compound, space group, case, theory, remark, result
tetragonal Co2HfSi2, I4/mmm, under +2.4% shear between [100] and [001], vdW-DF3-opt2, -, density of states within about 0.2 eV of the Fermi level 0.539 states/eV per atom; energy relative to the unstrained cell 2.756 meV/atom; shear stress 2.799 GPa
rhombohedral PbSi3Ge4, R3m, -, mBEEF, -, density of states within about 0.2 eV of the Fermi level 0.107 states/eV per atom
cubic MnFeSn2, Fm-3m, -, r2SCAN meta-GGA, -, density of states within about 0.2 eV of the Fermi level 0.772 states/eV per atom; mean Fermi velocity 5.049 10⁵ m/s; spin polarisation near the Fermi level -54.97 %; largest spin moment on one atom 4.036 μB
orthorhombic MoWGe4, Cmmm, -, r2SCAN meta-GGA, -, density of states within about 0.2 eV of the Fermi level 0.180 states/eV per atom
orthorhombic Co3Al2Ge, Cmmm, -, r2SCAN+rVV10, -, density of states within about 0.2 eV of the Fermi level 0.313 states/eV per atom; spin polarisation near the Fermi level 42.57 %; largest spin moment on one atom 0.675 μB
tetragonal Co2RuSi2, I4/mmm, "+2% equibiaxial strain in (001), other strain components zero", mBEEF, -, "density of states within about 0.2 eV of the Fermi level 0.507 states/eV per atom; spin polarisation near the Fermi level -50.83 %; largest spin moment on one atom 1.286 μB; energy relative to the unstrained cell -10.63 meV/atom; mean in-plane stress, positive in tension 5.329 GPa"
rhombohedral AuGePSe, R3m, -, revTPSS, -, density of states within about 0.2 eV of the Fermi level 0.182 states/eV per atom; mean Fermi velocity 4.361 10⁵ m/s
trigonal In2SiSTe2, P3m1, -, r2SCAN+rVV10, -, density of states within about 0.2 eV of the Fermi level 0.231 states/eV per atom
hexagonal BaZnSn, P6_3/mmc, -, r2SCAN-L, -, density of states within about 0.2 eV of the Fermi level 0.228 states/eV per atom
orthorhombic PtBiTe, Pmn2_1, -, r2SCAN+SOC, -, density of states within about 0.2 eV of the Fermi level 0.533 states/eV per atom
hexagonal Rh3Cd, P6_3/mmc, -, r2SCAN meta-GGA, doubtful, density of states within about 0.2 eV of the Fermi level 1.175 states/eV per atom
TiMo5Sb2, P-4m2, on the lattice of TiV5Sb2, SG4, -, density of states within about 0.2 eV of the Fermi level 0.495 states/eV per atom
LaPd3Au2, P6/mmm, -, DFT (PBEsol), -, density of states within about 0.2 eV of the Fermi level 0.411 states/eV per atom; shear modulus (Hill average) 56.01 GPa; Young's modulus (Hill average) 148.8 GPa; elastic constant C11 211.7 GPa; elastic constant C12 105.2 GPa; elastic constant C13 98.58 GPa
Pb2Si3C4Ge, R3m, at 6 GPa, optB88-vdW, -, density of states within about 0.2 eV of the Fermi level 0.112 states/eV per atom
cubic MnCoTe, F-43m, [111] axis strained uniaxially by +1.5%, TPSS, -, density of states within about 0.2 eV of the Fermi level 0.442 states/eV per atom; mean Fermi velocity 4.418 10⁵ m/s; spin polarisation near the Fermi level 99.78 %; largest spin moment on one atom 3.598 μB
orthorhombic TaRu5, Cmmm, -, HSE06 hybrid DFT, -, density of states within about 0.2 eV of the Fermi level 0.703 states/eV per atom; shear modulus (Hill average) 153.8 GPa; Young's modulus (Hill average) 397.3 GPa; Poisson's ratio (Hill average) 0.291; longitudinal speed of sound in a polycrystal 6.216 km/s; transverse speed of sound in a polycrystal 3.374 km/s
trigonal Hf2Zr2C, P-3m1, -, r2SCAN+rVV10, -, density of states within about 0.2 eV of the Fermi level 0.617 states/eV per atom
hexagonal HfN, P-62m, -, TPSS, -, density of states within about 0.2 eV of the Fermi level 0.606 states/eV per atom
Hf2GeN, P63/mmc, -2.4% biaxial strain in the (0001) plane, HSE06 hybrid DFT, -, "density of states within about 0.2 eV of the Fermi level 0.288 states/eV per atom; energy relative to the unstrained cell 12.69 meV/atom; mean in-plane stress, positive in tension -5.723 GPa"
tetragonal NbPd2Al, P4/mmm, under 2 GPa pressure, r2SCAN+SOC, -, density of states within about 0.2 eV of the Fermi level 0.565 states/eV per atom; mean Fermi velocity 4.899 10⁵ m/s
monoclinic W5Ta4, C2/m, -, HSE06 hybrid DFT, -, density of states within about 0.2 eV of the Fermi level 0.496 states/eV per atom
rhombohedral Ga5N2P2As, R3m, -, r2SCAN meta-GGA, -, density of states within about 0.2 eV of the Fermi level 0.050 states/eV per atom
hexagonal Si2CGe, P6_3mc, ε_biax = -2.25% in the (0001) plane, DFT (PBEsol), -, "density of states within about 0.2 eV of the Fermi level 0.274 states/eV per atom; energy relative to the unstrained cell 7.571 meV/atom; mean in-plane stress, positive in tension -1.807 GPa"
GeP, I4mm, on the lattice of SnP, r2SCAN meta-GGA, -, density of states within about 0.2 eV of the Fermi level 0.280 states/eV per atom; mean Fermi velocity 11.96 10⁵ m/s
tetragonal CaLa2Li3, P4/mmm, -, HISS, -, density of states within about 0.2 eV of the Fermi level 0.941 states/eV per atom
hexagonal SrZn5, P6/mmm, -, DFT-LDA, -, density of states within about 0.2 eV of the Fermi level 0.333 states/eV per atom
orthorhombic PdMn3B2, Fmm2, -, DFT (PBEsol), -, density of states within about 0.2 eV of the Fermi level 0.887 states/eV per atom; spin polarisation near the Fermi level 43.94 %; largest spin moment on one atom 2.080 μB
BaAg2AlSn, Imm2, -, HSE06 hybrid DFT, -, density of states within about 0.2 eV of the Fermi level 0.316 states/eV per atom
tetragonal Si3C2Ge, I-4m2, ε_biax = -1.5% in the (100) plane, DFT-LDA, -, density of states within about 0.2 eV of the Fermi level 0.152 states/eV per atom
L21 GdPd2In, -, ε_biax = -1% in the (001) plane, DFT (PBEsol), -, "density of states within about 0.2 eV of the Fermi level 0.561 states/eV per atom; mean Fermi velocity 6.139 10⁵ m/s; spin polarisation near the Fermi level -1.67 %; largest spin moment on one atom 6.997 μB; energy relative to the unstrained cell 1.186 meV/atom; mean in-plane stress, positive in tension -1.051 GPa"
rhombohedral Zn3In2Te2, R-3m, in the Ni3In2Te2 lattice, DFT-LDA, doubtful, density of states within about 0.2 eV of the Fermi level 0.370 states/eV per atom
cubic TiTaNbIr, F-43m, -, TASK, -, density of states within about 0.2 eV of the Fermi level 0.743 states/eV per atom; mean Fermi velocity 3.724 10⁵ m/s